clean cobalt (0001) surface, ordered monolayer of the amine C8H19N (R-NH2 → RNH2*, R = octyl), grafting density 4.76 molecules/nm², 1 per simulation cell
functional: rev-vdW-DF2
number of gauche bonds in the tails: 0 per cell
mean number of bonds to the surface: 1 per molecule
bond length from the molecule's N to the surface's Co: 2.11 Å

a free-standing (-111) film of 5 cation layers cut from monoclinic (P21/c) ZrO2, with 1 × (O replaced by 2 Cl) on each face per 44 Å² cell
functional: r2SCAN+rVV10
remark: not checked against measurements
mean bond length in cation layer 1 (counted from the surface, mean of both faces): 2.187 Å
mean bond length in cation layer 2 (counted from the surface, mean of both faces): 2.143 Å
mean bond length in cation layer 3 (counted from the surface, mean of both faces): 2.142 Å

Au3In (Pmmn), with the a axis shorter than b
functional: LAK
remark: not checked against measurements
ballistic conductance per area (across the (001) plane): 0.736 ×10¹⁵ S/m²
ballistic conductance per area (across the (100) plane): 0.832 ×10¹⁵ S/m²
ballistic conductance per area (across the (010) plane): 0.819 ×10¹⁵ S/m²
ballistic conductance per area (across the (110) plane): 0.843 ×10¹⁵ S/m²
ballistic conductance per area (across the (101) plane): 0.812 ×10¹⁵ S/m²
ballistic conductance per area (across the (011) plane): 0.783 ×10¹⁵ S/m²

reaction Cu(dmap)2* → Cu(CH3N(CH3)CH2C(CH3)O)(dmap)* + H* on Al-terminated θ-CuAl2(001) precovered with 15.9 Al per nm², 1.83 nm² cell, dmap: 1-dimethylamino-2-propoxide
functional: rev-vdW-DF2
C-H distance in the transition state (breaking bond): 2.17 Å
magnitude of the transition state's imaginary frequency (rigid slab): 181 cm-1
net Bader charge on the adsorbate in the transition state: -2.40 e
zero-point correction to the forward barrier: -0.20 eV

perovskite modification of BaTiO$_3$, monodomain R3m phase under 0% (001) epitaxial strain, pseudocubic axes chosen so that a ≤ b, 0 K, lattice vectors fixed
functional: r2SCAN+rVV10 with PBEsol's Born charges and ε∞
remark: this method missed its lab check; the cell is polar, so this may be a frozen ferroelectric's response
mean static permittivity: 49.3
static permittivity normal to the film: 48.4
static permittivity along a: 49.7
static permittivity along b: 49.7
static permittivity along c: 48.4

a shorted capacitor of polar (Pca21) Hf0.5Zr0.5O2 (001) between W(110) electrodes, 8 cation planes thick, ordered alloy, bcc W strained to fit the film, abrupt single-domain model, polarization counted from cubic fluorite, with W in place of all the outermost cations and 1 O added for each outermost cation at its top interface, polarized toward the top interface, at the interface that the polarization points toward
functional: r2SCAN+rVV10
remark: not checked against measurements
areal density of contacts from the film's O to the electrode's W: 24.0 per nm²
shortest length of contacts from the film's O to the electrode's W: 1.98 Å
mean length of contacts from the film's O to the electrode's W: 2.17 Å
areal density of contacts from the film's W to the electrode's W: 29.0 per nm²
shortest length of contacts from the film's W to the electrode's W: 2.72 Å
mean length of contacts from the film's W to the electrode's W: 3.36 Å

elementary step CH$_2$CO* + * → CHCO* + H* on Ru(10-11)
functional: RPBE//rev-vdW-DF2
remark: not checked against measurements
reaction energy (each species adsorbed separately): -0.13 eV

non-crystalline In–Ga–Zn oxide with [In]:[Ga]:[Zn] = 2:1:2, In atom (with a share of the trapped electrons; neighbours O at 2.09, 2.16, 2.26 and 2.30 Å; nearest metal Ga at 2.59 Å; 3.62 Å from the defect) at an O vacancy holding one H (charge -1; as H on metal; the missing O was bonded to 2 Ga and 1 Zn; nearest metals Zn at 1.7 Å, Ga at 1.8 Å, Ga at 2.6 Å, Zn at 2.9 Å and In at 3.2 Å)
functional: HSE06 ΔSCF on r2SCAN geometries
remark: not checked against measurements; a learned potential made the glass; it may ionize in a larger cell; metals trap two of the electrons, and in HSE06 such forms are almost never as stable as charge +1; includes a lasting rearrangement of the glass; without the cell's charged background, about 0.2 eV higher per unit of positive charge
core-level In 3d binding-energy shift (relative to its element's mean in the defect-free film): -0.32 eV

aqueous-phase reaction of Zn(OH)(OGa(OH)$_2$(H$_2$O))(H$_2$O)$_2$ with HCl to give GaCl(OH)$_2$(H$_2$O) and Zn(OH)$_2$(H$_2$O)$_2$, 1 M undissociated species in pure water, implicit solvent only
functional: DLPNO-CCSD(T)/CBS//B3LYP-D4 plus ωB97M-V/SMD solvation
remark: checked against only a few measurements
Gibbs energy of reaction at 25 °C: -3.3 kJ/mol

β-Si3N4(0001) with 6.0 NH2 and 6.0 NH per nm², band of the antisymmetric deformation of CH3 bonded to N (8 modes per cell) at the reacting site after the step N-H* + HfCp(NMe2)3 → N-Hf(C5H5)(NMe2)2* + HNMe2, 1.5 nm² cell
functional: r2SCAN+rVV10
remark: such values missed their lab check in r2SCAN+rVV10; the product may have lower forms
harmonic wavenumber (intensity-weighted mean): 1482 cm-1
harmonic wavenumber with D in place of H: 1066 cm-1

amorphous SiO$_2$ surface with a coverage of 4.1 OH/nm², etch step (*O)2SiF2 + CH2F2(g) → (*O)SiF3 + *OCH2F (CH2F2 breaking the Si-O back bond; once the site has reacted with 1 HF), site: Si, initial bonds: F 1.57 Å, F 1.58 Å, O 1.60 Å, O 1.61 Å, bond broken: 1.61 Å, cell area: 1.45 nm²
functional: r2SCAN+rVV10
remark: one patch of a glass that a learned potential made; one site of one small amorphous model; the surface is metastable, as it has a lower form
length of the new Si-F bond in the product: 1.58 Å
length of the new O-C bond in the product: 1.40 Å

pristine Cu(111), MoCl5 adsorbed on a full inhibitor layer of butanethiol (bound by BuSH → C4H9S* + ½ H2; 6.1 per nm²), less one molecule per cell,, simulation cell cross-section 1.48 nm²
functional: r2SCAN+rVV10
remark: it binds more strongly between the inhibitors; the adsorbed precursor is ionized, so this holds only at about one per cell
shortest distance from the molecule's Cl to an inhibitor's H: 2.80 Å
height of the precursor's Mo above the undisturbed layer's top heavy atom: 1.7 Å
net Bader charge of the adsorbed molecule: -0.71 e